First-principles data

When cobalt in an interstitial position in inverse perovskite Sc$_3$InN is calculated with r²SCAN, the Co–host binding energy for a single guest atom is -2.57 eV, the volume change on inserting one Co atom is 13.8 Å3 and the change in total magnetization of the cell upon insertion of one Co atom is 0.00 Bohr magnetons.